| compound | space group | system | theory | remark | surface energy γ [J/m²] | measured |
|---|---|---|---|---|---|---|
| CuPt-ordered InGaSb2(11-20) surface | - | 6.8 Å thin film | DFT-PBE | - | 0.39 | - |
| CaF2-type NiSi2(111) surface | - | 15.6 Å thin film | DFT-PBE | doubtful: it includes the strain energy of another functional's geometry | 0.98 | - |
| YScInN3 | P3m1 | (11-20) surface, 5.0 Å film | DFT-r2SCAN | - | 2.43 | - |
| wurtzite-derived ZnSiN2(010) surface | - | 9.4 Å thin film | PET-OMat-S (machine-learned potential) | - | 1.95 | - |
| fcc Au(111) surface | - | 9.5 Å thin film | DFT-PBEsol | - | 1.01 | Au (fcc, Fm-3m): mean surface energy 1.4 J/m² |
| ZnSnCTe | R3m | (11-20) surface, 7.6 Å film | revPBE | doubtful: it includes the strain energy of another functional's geometry | 0.36 | - |
| Ba2Bi2O2Se3 | C2/m | (010) surface, 6.2 Å film | DFT-PBE | doubtful: it includes the strain energy of another functional's geometry | 0.76 | - |
| Sc2AlIn3N6(010) surface | C2/m | 9.5 Å thin film | DFT (LDA) | - | 2.09 | - |